compound, space group, case, method, average nearest-neighbor distance [Å], geometric slab thickness excluding atomic radii [Å], shortest interatomic contact [Å]
SrIrNiZn intermetallic, R3m, "(11-20) surface plane, 6.3 Å slab", r2SCAN, 2.538, 4.430, 2.336